ωB97M-V/C-PCM//B3LYP-D4 gives the aqueous cleavage of the Si-O bond of SiH-O at a corner of the cage Si4O6, whose other corners bear H (a cluster model of hydrogen silsesquioxane) by HF2⁻ (3 further explicit waters, etchant at 1 mol/L, associative path) (remark: this method missed its lab check; no saddle was found, so a constrained structure stands in for it) a free energy of the Si–F bond-forming transition state TS1 relative to the isolated reactants at 25 °C of 37.4 kJ/mol.

LC-ωPBE-D3(BJ)/SMD//B3LYP-D4 predicts that Ge–Si bond cleavage in GeH(GeH3)2-SiH3 (a cluster model of SiGe) by OH⁻ in aqueous solution (microsolvated by 3 additional H2O, c(etchant) = 1 mol/L, direct path without an adduct) (remark: this method missed its lab check; no saddle was found, so a constrained structure stands in for it) has a ΔG(TS1) vs. separated reactants (Ge-O forms, Ge-Si breaks, 25 °C) of 134.4 kJ/mol.

LC-ωPBE-D3(BJ)/SMD//B3LYP-D4 predicts that the Si–N bond-breaking reaction between HF2⁻ and a cluster mimicking silicon nitride (SiF3-NH2) under aqueous conditions (associative attack at 1 molar etchant, with 3 more water molecules included explicitly) (remark: this method missed its lab check; no saddle was found, so a constrained structure stands in for it) has a free energy of the Si–F bond-forming transition state TS1 relative to the isolated reactants at 25 °C of 35.1 kJ/mol.

PBE0-D3(BJ)/SMD//B3LYP-D4 predicts that the aqueous cleavage of the Si-N bond of SiF3-NHSiH3 (a cluster model of silicon nitride) by acetic acid (associative attack at 1 molar etchant, with 3 more water molecules included explicitly) (remark: this method missed its lab check; no saddle was found, so a constrained structure stands in for it; in ωB97M-V/SMD it lies below a neighboring minimum, so is no barrier from that side) has a free energy of the Si–O bond-forming transition state TS1 relative to the isolated reactants at 25 °C of 20.6 kJ/mol.